First-principles data

[r²SCAN with HSE06's shift] Ta0.74Te0.26Ox glass (remark: a learned potential made the glass): calculated Tauc gap energy ET = 4.35 eV, n (λ = 633 nm) = 2.118
[r²SCAN with HSE06's shift] Ti0.6Ta0.4Ox glass (remark: a learned potential made the glass): calculated Tauc gap energy ET = 4.15 eV, n (λ = 633 nm) = 2.260
[r²SCAN with HSE06's shift] silicon strontium aluminum oxynitride glass (Si0.65Sr0.21Al0.14O0.86N0.573) (remark: a learned potential made the glass): calculated Tauc gap energy ET = 4.97 eV, n (λ = 633 nm) = 1.742
[r²SCAN with HSE06's shift] Ta0.43Zr0.43Ti0.14Ox glass (remark: a learned potential made the glass): calculated Tauc gap energy ET = 4.39 eV, n (λ = 633 nm) = 2.174
[r²SCAN with HSE06's shift] titanium zirconium oxide glass (Zr/(Ti+Zr) = 0.17) (remark: a learned potential made the glass): calculated Tauc gap energy ET = 4.01 eV, n (λ = 633 nm) = 2.421
[r²SCAN with HSE06's shift] Ti0.7Nb0.3Ox glass (remark: a learned potential made the glass): calculated Tauc gap energy ET = 4.13 eV, n (λ = 633 nm) = 2.312
[r²SCAN with HSE06's shift] hafnium silicon oxynitride glass (Hf0.91Si0.09O1.505N0.33) (remark: a learned potential made the glass): calculated Tauc gap energy ET = 4.06 eV, n (λ = 633 nm) = 2.178
[r²SCAN with HSE06's shift] amorphous Hf46Al32Si22 oxynitride with 23% N (remark: a learned potential made the glass): calculated Tauc gap energy ET = 4.42 eV, n (λ = 633 nm) = 1.995